Simulation summary

When the product complex of the gas-phase ligand exchange Zr(N(CH3)2)4 + Si2H6 → ZrH(N(CH3)2)3 + CH3N(CH3)SiH2SiH3 (2S+1 = 1) is calculated with ωB97X-D3(BJ), the r(Zr–N) of the scissile bond is 2.34 Å, the Zr-N Mayer bond order (bond broken by the reaction) is 0.34, the r(Si–H) of the scissile bond is 1.84 Å, the Si-H Mayer bond order (bond broken by the reaction) is 0.32, the r_Zr–H (bond formed during the reaction) is 1.99 Å and the Zr-H MBO (bond formed on reaction) is 0.48.
We ran B3LYP-D4/C-PCM on TS2 of HCl-mediated Zr-N bond scission in aqueous solution for the Zr(OH)3-NH2 cluster (oxidised Zr nitride surface model) (3 further explicit waters, etchant at 1 mol/L, its parts already together, a path on which the metal first binds the new group; at this point: Zr-O forms and Zr-N breaks) and found that its Zr(central)–N(leaving) bond length is 2.975 Å, its imaginary frequency magnitude is 168 cm^-1, its Zr-O distance (forming bond) is 2.381 Å and its angle between the forming bond and the leaving-group bond is 61 °.